formula	symmetry	functional	average Bader charge of Cl [e]
C4H6CdClN2O4P	P-1	r²SCAN+rVV10	-0.68